DFT results

Crystal & Space group & Case & Theory & Remark & net unpaired spin on all hafnium atoms combined [electrons] & net unpaired spin on all indium atoms combined [electrons] & net unpaired spin on all lithium atoms combined [electrons] & net unpaired spin on all oxygen atoms combined [electrons] \\
\hline
monoclinic HfO2 & P21/c, monoclinic & In-Li pair (In_Hf–Li_i), defect charge -1, electron spin 1/2, point symmetry ~C1 & PBEsol on HSE06 geometries & this charge is never the stable one & 0.62 & 0.00 & 0.01 & 0.36 \\